Computed values

formula; symmetry; case; method; result
TiSe2; P63mc; +1.6% biaxial strain in the (0001) plane; r2SCAN+D3(BJ); out-of-plane strain normal to (0001) -0.969 %
CsRbS; R-3m; -; mBEEF; formation enthalpy -1.20 eV per atom
Hg2Mg4SeTe5; P3m1; uniaxially strained by +0.8% along [11-20]; evGW@r2SCAN; calculated minimum direct band gap 0.841 eV
Rb2SF4Cl2; I4/m; -; r²SCAN; V/N 24.2 Å³/atom